Computed values

HSE06 ΔSCF predicts that an O atom (bonded to 3 Al at 1.77 to 1.85 Å; 3.2 Å from the defect's centre; 3.5 Å into the amorphous Al2O3 from the interface) at an O vacancy (charge +2; 1.2 Å into the amorphous Al2O3 from the interface) in a stack of a-Al$_{2}$O$_{3}$/a-InGa$_{3}$Zn$_{2}$O$_{8}$ stack (remark: atoms' shifts narrowly missed their lab check; one small model of the interface; includes a wider rearrangement of the stack; atoms move off their sites) has an O 1s core-level shift relative to the same atom in the defect-free structure of 1.14 eV. r2SCAN predicts that vacancy-mediated migration of Bi in wolfram (space group Im$\bar{3}$m) (on the W sublattice, in a pair with one W vacancy) has a Bader charge of Bi in the lowest-energy configuration of -0.20 e, a μ(Bi) in the lowest-energy state of 0 μ_B, a relaxation volume Ω$_{rel}$ of the lowest-energy state of 0.7 Å³ and a shortest Bi–W interatomic distance in the most stable configuration of 2.75 Å. r2SCAN ΔSCF on r2SCAN+rVV10 geometries predicts that an O atom (in C4H13N2OSn; bonded to H and Sn, and to Hf of the surface) of the adsorbed product of the step O-Sn(NMe2)3* + H2O → O-Sn(NMe2)2(OH)* + HNMe2 (earlier: Sn(NMe2)4 binds at O-H and loses NMe2 as HNMe2) on hydroxylated monoclinic HfO2(-111), with 2.3 terminal OH and 2.3 bridging OH per nm² (coverage 0.76 per nm²) (remark: its lab check passed, but had no case like this; the product may have lower forms) has an O 1s BE (vs. E$_{vac}$ of the adsorbate-free surface, one-point calibration to experiment) of 537.42 eV, an O 1s relative binding energy (substrate line set to zero) of 2.22 eV, an O 1s BE shift from the substrate line (initial-state part only) of 1.20 eV and a ΔBE_final(O 1s) vs. substrate peak of 1.02 eV. HSE06-D3(BJ)//r2SCAN+rVV10 gives the reaction Si-O-H* + GaMe3 → Si-O-GaMe2* + CH4 (next cycle's ligand exchange; following O-H* + SiCl4 → O-SiCl3* + HCl and then O-SiCl3* + H2O → O-SiCl2(OH)* + HCl and then O-SiCl2(OH)* + H2O → O-SiCl(OH)2* + HCl and then O-SiCl(OH)2* + H2O → O-Si(OH)3* + HCl; the grafted Si is bonded to one O of the surface) on OH-terminated α-cristobalite SiO$_{2}$(101) with 4.9 OH nm⁻² as single silanols (cell area 1.63 nm²) (remark: r2SCAN+rVV10 missed its lab check on barriers) an E$_{a}$ (from the adsorbed state) of 0.80 eV, a ΔE‡ relative to separated reactants of -0.05 eV, an E(TS) − E(adsorbed products) of 1.52 eV and an overall activation energy (maximum energy increase from any state to any later state, including desorption) of 0.80 eV. RPBE//rev-vdW-DF2 gives Rh(CH$_{2}$CHCH$_{2}$)(CO)$_{2}$ adsorbed on Rh(211) already carrying 11.2 H adatoms per square nanometre (supercell area of 1.07 nm²) (remark: the same calculation in rev-vdW-DF2 missed its lab check on clean surfaces; it binds differently on the clean surface) a ΔE$_{ads}$ relative to the clean surface (positive = weaker adsorption) of 1.18 eV. r2SCAN+rVV10//rev-vdW-DF2 predicts that the reaction TiBr4* → TiBr3* + Br* on Al-terminated γ-TiAl(110) precovered with 8.8 CH3 per nm² (supercell area of 1.37 nm²) (remark: the same calculation in rev-vdW-DF2 missed its lab check on clean surfaces' barriers; the surface itself rearranges; the energy of spin polarization is rev-vdW-DF2's; the layer rearranges into a lower form than its reference; counts from the reactant's rearranged layer; the top may be too high, as its layer is in a higher form than the reactant's; the search may have missed a lower arrangement of the layer; may include a further rebuilding of the surface; the layer is metastable; only an estimate, as no saddle converged; the slab's lower magnetic state isn't used) has an activation energy from the adsorbed reactant of 0.84 eV. r2SCAN predicts that C-site Ag in molybdenum monocarbide (space group P$\bar{6}$m2) has a partial charge on silver from Bader analysis of -0.36 e, a local magnetic moment on Ag of 0 μ_B, an Ω$_{rel}$ of 15.4 Å³, a d$_{min}$(Ag-Mo) of 2.40 Å and a d$_{min}$(Ag-C) of 2.80 Å. r2SCAN+rVV10 predicts that vacancy-compensated Be-doped Pca2₁ ZrO$_{2}$, Be on 3.12% of cation sites and vacancies on 1.56% of O sites (in-plane lattice fixed to the polar phase's (001) plane at -2% biaxial strain, most stable orientation of this phase, one Zr$_{31}$BeO$_{63}$ special quasirandom structure) has an average Bader charge of Be of 1.75 e, an average Bader charge of Zr of 2.69 e and an average Bader charge of O of -1.35 e. HSE06 predicts that the Mg–Ag complex (Mg$_{Zn}$–Ag$_{Zn}$) in wurtzite zinc monoxide (space group P6$_{3}$mc) (charge +1, spin 1, about C1 symmetry, nucleus: Zn with 4 O at 1.95 to 2.03 Å, 3.31 Å from the atom with the most spin) (remark: the isotropic part lacks core polarization) has an isotropic part of the zinc-67 hyperfine coupling of -5.20 MHz and a ⁶⁷Zn dipolar hyperfine coupling T (A∥ = a$_{iso}$ + 2T) of -0.48 MHz. r2SCAN ΔSCF predicts that the H–Sc complex (H$_{i}$–Sc$_{Al}$) in w-aluminium nitride (charge -1, atom: N with 3 Al at 1.83 to 1.88 Å and 1 Sc at 2.07 Å, 2.1 Å from the defect) (remark: such values missed their lab check) has a N 1s core-level binding energy shift from the defect-free crystal of -1.22 eV, an initial-state component of the nitrogen 1s XPS chemical shift, referenced to the defect-free host of -1.08 eV and a screening contribution to the N 1s binding-energy shift with respect to the pristine crystal of -0.14 eV. r2SCAN+rVV10//rev-vdW-DF2 gives the reaction Al(N(CH3)2)3* → Al(N(CH3)2)2* + N(CH3)2* on Al-terminated RuAl(100) precovered with 1.9 tmm per nm² (1.61 nm² cell, tmm: trimethylenemethane) (remark: the same calculation in rev-vdW-DF2 missed its lab check on clean surfaces' barriers) an activation energy from the adsorbed reactant of 0.82 eV, an apparent activation barrier, referenced to the gas-phase reactant of -1.74 eV and a ΔE$_{a}$,app (covered − clean), with gas-phase reference states of 0.45 eV. r2SCAN predicts that a near-interface H_i at the GaAs(001)/pseudomorphic Al$_{0.25}$Ga$_{0.75}$As interface (0.1 Å into the GaAs from interface 1, bonded to 1 As + 1 Ga at charge +1, bonded to 1 Ga at charge -1, Fermi level at the VBM of GaAs, against H2 molecules) (remark: one site in one model; not checked against measurements) has an E$_{f}$ (q = +1) of 0.99 eV, an E$_{f}$ (q = 0) of 1.93 eV and an E$_{f}$ (q = -1) of 2.17 eV. PBE0-D3(BJ)/SMD//B3LYP-D4 gives aq. H$_{2}$SO$_{5}$ oxidation of GeH(SiH$_{3}$)(OH)-SiH$_{3}$ (Ge-Si bond, SiGe cluster model) (1 mol dm⁻³ preassociated etchant, 3 further water molecules treated explicitly, oxidation in one elementary step) (remark: this method missed its lab check; the change with temperature is unreliable; ωB97M-V's barriers for Ge and SiGe are far above those from measured etch rates) a log10 of the reaction rate per bond in 1/s from the Eyring equation at 80 °C with the preassociated etchant complex at 1 M of 0.5 and a log10 of the reaction rate per bond in 1/s from the Eyring equation at 130 °C with the preassociated etchant complex at 1 M of 0.9. ωB97M-V//r2SCAN+rVV10 predicts that the reaction Sn* + 4 F* + Hacnac(g) → Sn vacancy + SnF3(acnac)(g) + HF(g) (acnac = 4-iminopent-2-en-2-olate) at a top Sn atom (originally bonded to 5 O and 1 F) on rutile-structured SnO$_{2}$(110) after surface fluorination to 9.3 F/nm² (1.29 nm² supercell) (remark: r2SCAN+rVV10 missed its lab check on which materials etch; sensitive to the slab's thickness) has an overall reaction energy per removed atom of 5.28 eV. HSEsol predicts that the Sc–F complex (Sc$_{Zr}$–F$_{O}$) in baddeleyite (zirconium(IV) oxide) (most stable geometry for each charge state) (remark: not checked against measurements) has a relaxation volume of the defect with charge +1, electron chemical potential at the VBM of -1.0 Å³ and a relaxation volume at charge +1, Fermi level at the bottom of the conduction band of 0.1 Å³. PBEsol predicts that Al- and Mo-codoped o-HfO$_{2}$ (Pca2₁), Al at 6.25% and Mo at 3.12% of the cation sublattice (σ = 0, Hf$_{29}$Al$_{2}$MoO$_{64}$ SQS (one configuration), monodomain, direction 1 = longest axis, direction 3 = +P defined from the fluorite structure) (remark: not checked against measurements) has an e33 piezoelectric coefficient of -1.75 C m⁻², an e31 piezoelectric coefficient of -2.63 C m⁻², an e32 piezoelectric coefficient of -1.85 C m⁻², an e15 piezoelectric coefficient of -0.45 C m⁻² and an e24 piezoelectric coefficient of 0.73 C m⁻². r2SCAN+rVV10 predicts that the reaction Si-C + H2 → Si-H + H-C of one molecule with one Si-C bond in amorphous hydrogenated silicon carbonitride (a-SiCN:H) containing 21 at.% hydrogen (Si$_{46}$N$_{32}$C$_{26}$H$_{28}$ model) (at one 1.96 Å bond picked as typical, with the attacked Si bonded to 3 N and 1 C, and the leaving C to 4 Si at angles of 111°, 122° and 127° to the bond, with the molecule beside it, before it reacts) (remark: the glass is a bond-switching model) has a separation between the Si under attack and the departing C of 1.96 Å, an interatomic distance from the attacked Si center to the attacking H of the reacting molecule of 4.94 Å, a distance d(H–H) between the molecule's attacking atom and the atom being transferred of 0.74 Å and a distance of the transferred hydrogen atom from the leaving carbon atom of 5.20 Å. RPBE on r2SCAN geometries predicts that the recoil ejection of MoCl from the surface of initially bare Mo(110), then modified (added Cl: 4.8 per nm²) (kick along the outward normal to the group MoCl as a whole with ligands that it shared with its neighbours, which has 10 Mo-Mo, 1 Mo-Cl and 2 Cl-Mo bonds to the surface and whose Mo lies 1.82 Å below the highest atom, 0.84 nm² cell at 0 K) (remark: the same calculation in r2SCAN missed its lab check on differences between elements' cohesive energies) has an unrelaxed removal energy of neutral MoCl (all atoms fixed) of 7.36 eV. RPBE gives the asymmetric 61.9° grain boundary (1 -5 5)/(-7 -1 1) (Σ17) in bcc Ta (remark: not checked against measurements; may depend on the cell's size) an excess energy of the grain boundary per unit area of 1.26 J/m2. r2SCAN ΔSCF predicts that an O atom (neighbours Ga at 1.82 Å (which has 4 O), Ga at 1.87 Å (4 O), Ga at 2.00 Å (4 O); 2.47 Å from the defect) at an O vacancy holding one H (charge -1; as H on metal; the missing O was bonded to 1 In, 2 Ga and 1 Zn; nearest metals In at 1.6 Å, Ga at 2.0 Å, Ga at 2.1 Å, Zn at 2.7 Å and Ga at 3.5 Å) in amorphous In-Ga-Zn oxide (In:Ga:Zn = 2:3:1) (remark: not checked against measurements; a learned potential made the glass; it may ionize in a larger cell; metals trap two of the electrons, and in HSE06 such forms are almost never as stable as charge +1; without the cell's charged background, about 0.2 eV higher per unit of positive charge) has an O 1s core-level binding energy shift relative to the O average in the defect-free film of 0.34 eV. HSE06 gives Ca on Ga's site with added H near the interface of Al2O3 on GaN(0001) (3.3 Å from the Al$_{2}$O$_{3}$/Ga-face GaN(0001) interface (interface 1), on the GaN side) (remark: one site in one model; its depth differs with its charge; not checked against measurements) an energy released on binding a free H atom, with the defect in charge state 0 both before and after of 3.97 eV, an energy gain on capture of a neutral H atom from vacuum (Fermi level at the centre of the GaN gap, positive if exothermic) of 3.12 eV and a H binding energy relative to the gas-phase atom (positive when bound, electron chemical potential at the GaN CBM) of 1.52 eV. r2SCAN + T-matrix and Boltzmann transport predicts that N-site H in boron nitride (space group F$\bar{4}$3m) (1 x 10^20 uncharged defects per cm³, hydrogen relaxed away from the ideal site) (remark: this method missed its lab check) has a κ$_{L}$ (300 K, boundary MFP 20 nm) of 50.5 W m⁻¹ K⁻¹, a κ$_{L}$ (300 K, boundary MFP 100 nm) of 107 W m⁻¹ K⁻¹ and a κ$_{L}$ (300 K, boundary MFP 1000 nm) of 172 W m⁻¹ K⁻¹. harmonic transition-state theory on RPBE//rev-vdW-DF2 gives SiH$_{2}$I$_{2}$* → SiHI$_{2}$* + H* on Br-precovered, Si-terminated TaSi$_{2}$(10$\bar{1}$2) (7.9 Br/nm²) (supercell area of 1.53 nm²) (remark: the surface itself rearranges; an adsorbed state may be short-lived; it may split as it lands; the layer has a lower arrangement that the search missed; the layer rearranges into a higher form than its reference, and a lower one may exist; may include a further rebuilding of the surface; the barrier may be far too high, as the top wasn't joined to the reactant; no saddle, as the path falls straight to the products; the reactant is unbound in this method, so this means little) a log10 k$_{f}$(200 °C) in s⁻¹ of -23.6, a log10 k$_{f}$(300 °C) in s⁻¹ of -17.3 and a log10 k$_{f}$(400 °C) in s⁻¹ of -12.9. vdW-DF2 predicts that Ti(NMe2)4 adsorbed on bare θ-TaN(0001), ending in Ta (undissociated, 1.12 molecules/nm²) (remark: the surface is metastable, as it has a lower form; at best metastable, as a reacted form is lower in r2SCAN+rVV10) has a shortest bond length between an N atom of the adsorbate and an Ta atom of the surface of 2.35 Å. r2SCAN on r2SCAN+rVV10 geometries predicts that the reaction Si-O + HBr → Si-Br + H-O of one molecule with one Si-O bond in a-Si$_{4}$O$_{5}$N$_{2}$ (one representative site, d(Si–O) = 1.61 Å, ∠Si–O–Si = 149°, attacked Si bound to 3 O + 1 N, leaving O to 2 Si) (remark: not checked against measurements; a learned potential made the glass) has a ΔE(free molecule + empty glass → pre-reaction complex) of 1.89 eV. rev-vdW-DF2 gives an ordered monolayer of the phosphonic acid C4H11O3P (R-PO(OH)2 → RPO3H* + H*, R = butyl, H* on a surface anion) on bare tetragonal SrTiO3(001), SrO-ended (packing density 4.95 molecules/nm², 3 per supercell) (remark: not checked against measurements) a SAM formation energy per molecule vs the unfunctionalized surface and gas-phase precursor (negative if exothermic) of -2.92 eV and a monolayer formation energy per unit area from the uncoated surface and the gas (negative if favourable) of -14.5 eV/nm². r2SCAN predicts that an O atom (bonded to 3 In and 1 Ga at 1.91 to 2.27 Å) in amorphous In-Ga oxide (In:Ga = 2:1) (defect-free, quenched sample 5) (remark: such values missed their lab check; a learned potential made the glass) has a ¹⁷O QCC (C_Q) of -1.72 MHz and an EFG tensor asymmetry of 0.14. HSE06 predicts that substitutional In on the Si site near the a-SiO$_{2}$/a-InGaZnO$_{4}$ interface, model 2 (4-coordinated site (all O) in amorphous SiO$_{2}$, 0.3 Å away from interface 1) (remark: one site in one model) has a total spin magnetization in charge state -1 of 0.00 μ_B, a distance from the In atom to its nearest bonded neighbor, O, in the -1 charge state of 2.017 Å and an intrinsic atomic orbital charge, In atom, q = -1 of 1.25 e. transition-state theory with Eckart tunneling on ωB97M-V//ωB97X-D3(BJ) predicts that the gas-phase protolysis Ni(EtCp)2 + HCOOH → Ni(EtCp)(HCOO) + EtCpH (EtCpH: 1-ethylcyclopentadiene) (remark: this method missed its lab check on rates) has a log10 of the high-pressure-limit rate constant (cm³ molecule⁻¹ s⁻¹) at 100 °C of -23.5, a log10 of the high-pressure-limit rate constant (cm³ molecule⁻¹ s⁻¹) at 200 °C of -21.9, a log10 of the high-pressure-limit rate constant (cm³ molecule⁻¹ s⁻¹) at 300 °C of -20.7 and a log10 of the high-pressure-limit rate constant (cm³ molecule⁻¹ s⁻¹) at 400 °C of -19.8. ωB97M-V//ωB97X-D3(BJ) predicts that the reactant complex of the gas-phase abstraction Sc(Me-amd)3 + H → Sc(CH3NC(CH2)NCH3)(Me-amd)2 + H2 (doublet; Me-amd: N,N'-dimethylacetamidinate) (remark: not checked against measurements) has a H − H(separated reactants) at 298 K of 0.9 kJ mol⁻¹. PBEsol (partly with r2SCAN force constants) + T-matrix and Boltzmann transport gives Co in an interstitial position in 3C-carborundum (charge state -1, free-carrier scattering neglected) (remark: the same calculation in r2SCAN missed its lab check on dopants that give free carriers; the defect's scattering is probably a little low; may not be converged in the phonon mesh) a defect concentration n$_{d}$ that lowers κ$_{L}$ by 10% at 300 K of 2.9e+18 per cm³ and a defect concentration n$_{d}$ that lowers κ$_{L}$ by 50% at 300 K of 6.5e+19 per cm³. transition-state theory on r2SCAN+rVV10 predicts that one H2 molecule in amorphous HfAl2O5 (at one cell's bottleneck, in a ring of 3 Al, 2 Hf and 5 O atoms, centred 1.59 Å from the nearest atom of the undisturbed glass, closest contact H to O 1.93 Å) (remark: not checked against measurements; a learned potential made the glass; bonds of the glass change; for the intact gas, which may also react with the glass; uncertain by an order of magnitude or more; a real film may be far more permeable) has a log10 of that cell's dilute-gas permeability in mol/(m s Pa) at 25 °C of -48.1, a log10 of that cell's dilute-gas permeability in mol/(m s Pa) at 200 °C of -35.4 and a log10 of that cell's dilute-gas permeability in mol/(m s Pa) at 400 °C of -28.9.